First-principles data

At the the RPA on the spins' coupling (on r2SCAN+U's orbitals) level, rubidium hexachlorotechnetate(IV) (Fm-3m, #225) shows an E_AFM − E_FM (RPA) of -5 meV per magnetic atom.

At the the RPA on the spins' coupling (on r2SCAN+U's orbitals) level, Rb2VO3 (Cmce) shows an E_AFM − E_FM (RPA) of -65 meV per magnetic atom and a RPA cation–anion–cation exchange constant of -32.7 meV.

At the the RPA on the spins' coupling (on r2SCAN+U's orbitals) level, Fe2P2O7 (P21/c) (remark: too small to rank the orders) shows an E_AFM − E_FM (RPA) of -2 meV per magnetic atom.

According to the RPA on the spins' coupling (on r2SCAN+U's orbitals), Li2Cr4Si4O13 (P-1, #2) has an E_AFM − E_FM (RPA) of -23 meV per magnetic atom.

At the the RPA on the spins' coupling (on r2SCAN+U's orbitals) level, NaMnCrF6 (P321, #150) (remark: too small to rank the orders) shows an E_AFM − E_FM (RPA) of -2 meV per magnetic atom.

According to the RPA on the spins' coupling (on r2SCAN+U's orbitals), vanadium dioxide (C2, #5) (remark: too small to rank the orders) has an E_AFM − E_FM (RPA) of 2 meV per magnetic atom.

At the the RPA on the spins' coupling (on r2SCAN+U's orbitals) level, MnZrO3 (R3c, #161) shows an E_AFM − E_FM (RPA) of -24 meV per magnetic atom and a RPA cation–anion–cation exchange constant of -4.0 meV.

According to the RPA on the spins' coupling (on r2SCAN+U's orbitals), Ca3MgMnO6 (R-3c, #167) has an E_AFM − E_FM (RPA) of -6 meV per magnetic atom.

According to the RPA on the spins' coupling (on r2SCAN+U's orbitals), Magnéli phase tetravanadium heptoxide (remark: too small to rank the orders) has an E_AFM − E_FM (RPA) of 3 meV per magnetic atom.

According to the RPA on the spins' coupling (on r2SCAN+U's orbitals), Li8Fe4O11 (P1, #1) has an E_AFM − E_FM (RPA) of -36 meV per magnetic atom.

At the the RPA on the spins' coupling (on r2SCAN+U's orbitals) level, manganese uranate (Imma, #74) (remark: too small to rank the orders) shows an E_AFM − E_FM (RPA) of 0.0 meV per magnetic atom.

According to the RPA on the spins' coupling (on r2SCAN+U's orbitals), Cr2TiO5 (Cmcm, #63) (remark: too small to rank the orders) has an E_AFM − E_FM (RPA) of 4 meV per magnetic atom.

At the the RPA on the spins' coupling (on r2SCAN+U's orbitals) level, manganese chromite (Fd-3m, #227) shows an E_AFM − E_FM (RPA) of -27 meV per magnetic atom and a RPA cation–anion–cation exchange constant of -3.4 meV.

At the the RPA on the spins' coupling (on r2SCAN+U's orbitals) level, AgCoF6 (P-1, #2) (remark: too small to rank the orders) shows an E_AFM − E_FM (RPA) of 1 meV per magnetic atom.

According to the RPA on the spins' coupling (on r2SCAN+U's orbitals), O'3-sodium nickel oxide has an E_AFM − E_FM (RPA) of -6 meV per magnetic atom.

According to the RPA on the spins' coupling (on r2SCAN+U's orbitals), KNi3(PO4)(P2O7) (P21/c, #14) (remark: too small to rank the orders) has an E_AFM − E_FM (RPA) of 0.0 meV per magnetic atom.

According to the RPA on the spins' coupling (on r2SCAN+U's orbitals), Fe7Ti5O18 (P1) has an E_AFM − E_FM (RPA) of -44 meV per magnetic atom.

At the the RPA on the spins' coupling (on r2SCAN+U's orbitals) level, In2VTe4 (P-3m1, #164) (remark: too small to rank the orders) shows an E_AFM − E_FM (RPA) of 0.0 meV per magnetic atom.

According to the RPA on the spins' coupling (on r2SCAN+U's orbitals), Li2Mn3TiO8 (C2/m, #12) has an E_AFM − E_FM (RPA) of -26 meV per magnetic atom.

According to the RPA on the spins' coupling (on r2SCAN+U's orbitals), Ni(NH3)2C2O4 (C2/m, #12) has an E_AFM − E_FM (RPA) of -7 meV per magnetic atom.

At the the RPA on the spins' coupling (on r2SCAN+U's orbitals) level, Cu2FeI4 (I-42m, #121) (remark: too small to rank the orders) shows an E_AFM − E_FM (RPA) of 0.0 meV per magnetic atom.

According to the RPA on the spins' coupling (on r2SCAN+U's orbitals), BaNd2NiO5 (Immm, #71) has an E_AFM − E_FM (RPA) of -52 meV per magnetic atom and a RPA cation–anion–cation exchange constant of -26.0 meV.

According to the RPA on the spins' coupling (on r2SCAN+U's orbitals), Gd3CuO6 (Cmc21, #36) has an E_AFM − E_FM (RPA) of -9 meV per magnetic atom.

According to the RPA on the spins' coupling (on r2SCAN+U's orbitals), CuVF6 (P-1, #2) has an E_AFM − E_FM (RPA) of -7 meV per magnetic atom.

At the the RPA on the spins' coupling (on r2SCAN+U's orbitals) level, ZrMoO4 (I41/amd, #141) (remark: too small to rank the orders) shows an E_AFM − E_FM (RPA) of -1 meV per magnetic atom.

At the the RPA on the spins' coupling (on r2SCAN+U's orbitals) level, Y3VO6 (R-3, #148) (remark: too small to rank the orders) shows an E_AFM − E_FM (RPA) of 0.0 meV per magnetic atom.

According to the RPA on the spins' coupling (on r2SCAN+U's orbitals), Cs2MnF5 (P4/mmm, #123) has an E_AFM − E_FM (RPA) of -27 meV per magnetic atom and a RPA cation–anion–cation exchange constant of -13.3 meV.

At the the RPA on the spins' coupling (on r2SCAN+U's orbitals) level, schafarzikite (FeSb2O4) shows an E_AFM − E_FM (RPA) of -17 meV per magnetic atom.

According to the RPA on the spins' coupling (on r2SCAN+U's orbitals), barium monoferrite (Cmc21, #36) has an E_AFM − E_FM (RPA) of -321 meV per magnetic atom.

According to the RPA on the spins' coupling (on r2SCAN+U's orbitals), alpha-manganese tetrafluoride (remark: too small to rank the orders) has an E_AFM − E_FM (RPA) of -5 meV per magnetic atom.

At the the RPA on the spins' coupling (on r2SCAN+U's orbitals) level, NH4Fe3(SO4)2(OH)6 (C2) shows an E_AFM − E_FM (RPA) of -60 meV per magnetic atom and a RPA cation–anion–cation exchange constant of -22.6 meV.

At the the RPA on the spins' coupling (on r2SCAN+U's orbitals) level, Ba2FeUO6 (Fm-3m, #225) (remark: too small to rank the orders) shows an E_AFM − E_FM (RPA) of 5 meV per magnetic atom.